Computed values

Within PBEsol, RhIrY5O12 [C2] is found to have an average distance from Ir to its 6 nearest neighbors of 1.949 Å and an average distance from Rh to its 6 nearest neighbors of 1.977 Å. IrCoTi [Imma] was studied in r²SCAN, where its average distance from Ir to its 6 nearest neighbors equals 2.484 Å. IrNiZr [Imma] was studied in r²SCAN, where its average distance from Ir to its 6 nearest neighbors equals 2.568 Å. iridium diphosphide (IrP2) [P2_1/c] was studied in HSE06, where its average distance from Ir to its 6 nearest neighbors equals 2.363 Å.